According to DFT-r2SCAN, samarium stannate (space group Fd-3m) has a mass per unit volume of 7.39 g/cc and a signed distance to the hull of all other phases (positive above) of -111 meV/atom.
According to DFT-r2SCAN, As2Li4Y (space group R-3m) has a mass per unit volume of 3.74 g/cc, a signed distance to the hull of all other phases (positive above) of 32 meV/atom, an atomisation energy per atom of 3.27 eV per atom and a N(EF) of 0.24 per eV per atom.
At the r²SCAN+rVV10 level, LiTa2Se4 (space group P-3m1) shows a mass per unit volume of 8.29 g/cc, a signed distance to the hull of all other phases (positive above) of 18 meV/atom, an atomisation energy per atom of 5.23 eV per atom and a N(EF) of 0.41 per eV per atom.
According to DFT-r2SCAN, ordered YSe0.2S0.8 (space group I4/m) has a mass per unit volume of 5.00 g/cc, a signed distance to the hull of all other phases (positive above) of 14 meV/atom, an atomisation energy per atom of 5.69 eV per atom and a N(EF) of 0.46 per eV per atom.
According to DFT-r2SCAN, B6Co12Pa (space group R-3m) has a mass per unit volume of 9.03 g/cc, a signed distance to the hull of all other phases (positive above) of 12 meV/atom, an atomisation energy per atom of 5.53 eV per atom and a N(EF) of 0.41 per eV per atom.
According to DFT-r2SCAN, BiInO4 (space group Cmmm) has a mass per unit volume of 8.04 g/cc, a signed distance to the hull of all other phases (positive above) of 31 meV/atom and a N(EF) of 0.01 per eV per atom.
According to DFT-r2SCAN, Nb11W5 (space group Pm-3m) has a mass per unit volume of 11.70 g/cc, a signed distance to the hull of all other phases (positive above) of 18 meV/atom, an atomisation energy per atom of 6.93 eV per atom and a N(EF) of 1.00 per eV per atom.
At the DFT-r2SCAN level, BiFO6Ta2 (space group Imma) shows a mass per unit volume of 7.96 g/cc, a signed distance to the hull of all other phases (positive above) of 72 meV/atom and an atomisation energy per atom of 6.27 eV per atom.
At the DFT-r2SCAN level, Ca2N4SrW (space group Pbca) shows a mass per unit volume of 5.08 g/cc, a signed distance to the hull of all other phases (positive above) of -7 meV/atom and an atomisation energy per atom of 5.39 eV per atom.
At the DFT (LDA) level, Ti6IrGa (space group Pm-3) shows a mass per unit volume of 7.64 g/cc, a signed distance to the hull of all other phases (positive above) of 6 meV/atom and a N(EF) of 1.51 per eV per atom.
At the r²SCAN+rVV10 level, Te5V (space group Cmcm) shows a mass per unit volume of 6.03 g/cc, a signed distance to the hull of all other phases (positive above) of 73 meV/atom, an atomisation energy per atom of 3.11 eV per atom and a N(EF) of 0.12 per eV per atom.
According to DFT-r2SCAN, Y3In5 (space group Cmcm) has a mass per unit volume of 6.77 g/cc, a signed distance to the hull of all other phases (positive above) of -28 meV/atom, an atomisation energy per atom of 3.66 eV per atom and a N(EF) of 0.48 per eV per atom.
At the DFT-r2SCAN level, CuEr2Ge4O12 (space group P-1) shows a mass per unit volume of 5.93 g/cc and a signed distance to the hull of all other phases (positive above) of 29 meV/atom.
According to DFT-r2SCAN, CuLiO (space group I4/mmm) has a mass per unit volume of 4.25 g/cc, a signed distance to the hull of all other phases (positive above) of -8 meV/atom and an atomisation energy per atom of 4.06 eV per atom.
According to r²SCAN+rVV10, ilmenite-type CuO3V (space group R-3) has a mass per unit volume of 5.55 g/cc, a signed distance to the hull of all other phases (positive above) of -24 meV/atom and an atomisation energy per atom of 5.47 eV per atom.
According to DFT-r2SCAN, CuCd2InS4 (space group I-42m) has a mass per unit volume of 4.75 g/cc, a signed distance to the hull of all other phases (positive above) of 11 meV/atom and an atomisation energy per atom of 3.25 eV per atom.
At the DFT-r2SCAN level, Ag2CuSbSe4 (space group I-42m) shows a mass per unit volume of 5.78 g/cc, a signed distance to the hull of all other phases (positive above) of 36 meV/atom, an atomisation energy per atom of 2.95 eV per atom and a N(EF) of 0.11 per eV per atom.
According to DFT-r2SCAN, Mn3NiP2 (space group P-62m) has a mass per unit volume of 6.40 g/cc, a signed distance to the hull of all other phases (positive above) of 20 meV/atom, an atomisation energy per atom of 4.11 eV per atom and a N(EF) of 0.36 per eV per atom.
According to DFT-r2SCAN, Cs2Ga3Mg5 (space group I4/mmm) has a mass per unit volume of 3.38 g/cc, a signed distance to the hull of all other phases (positive above) of 42 meV/atom, an atomisation energy per atom of 1.94 eV per atom and a N(EF) of 0.57 per eV per atom.
According to r²SCAN+rVV10, ordered SnTe0.25S0.75 (space group P-1) has a mass per unit volume of 5.39 g/cc, a signed distance to the hull of all other phases (positive above) of 33 meV/atom and an atomisation energy per atom of 3.63 eV per atom.
At the DFT-r2SCAN level, AsInTe3 (space group P21/c) shows a mass per unit volume of 5.45 g/cc, a signed distance to the hull of all other phases (positive above) of 89 meV/atom and an atomisation energy per atom of 2.56 eV per atom.
According to r²SCAN+rVV10, Li2Sn2Se3 (space group R-3m) has a mass per unit volume of 4.95 g/cc, a signed distance to the hull of all other phases (positive above) of 65 meV/atom and an atomisation energy per atom of 3.43 eV per atom.
At the DFT-r2SCAN level, GeTeZr2 (space group R3m) shows a mass per unit volume of 7.01 g/cc, a signed distance to the hull of all other phases (positive above) of 24 meV/atom, an atomisation energy per atom of 5.35 eV per atom and a N(EF) of 0.10 per eV per atom.
According to DFT-r2SCAN, Ba4P2O (space group Cmce) has a mass per unit volume of 4.66 g/cc, a signed distance to the hull of all other phases (positive above) of -15 meV/atom and an atomisation energy per atom of 4.23 eV per atom.